compound & symmetry & case & theory & remark & result \\
\hline
SmHfSi & I4/mmm & at 4 GPa & DFT (PBE) & - & net moment 2.09 μB per atom \\
Ga$_{2}$AlAs$_{3}$ & P$\bar{4}$m2 & (110) biaxial strain, ε$_{∥}$ = +4.5%, ε$_{⊥}$ = 0 & DFT (PBEsol) & - & mean distance to the nearest neighbour 2.536 Å; shortest distance from Al to its first shell of neighbours 2.533 Å; longest distance from Al to its first shell of neighbours 2.533 Å \\
SnSi3 & P3m1 & on the lattice of GeSi3 & MACE-MPA-0 (machine-learned potential) & - & shear modulus (Hill average) 29.57 GPa; Young's modulus (Hill average) 82.11 GPa; elastic constant C11 156.0 GPa; elastic constant C12 101.6 GPa; elastic constant C13 94.72 GPa; elastic constant C33 216.1 GPa \\
Sb$_{2}$SeTe$_{2}$ & - & ultrathin sheet, in-plane strain: -3%, biaxial & hybrid DFT (HSE06) & doubtful & ionization potential 4.68 eV \\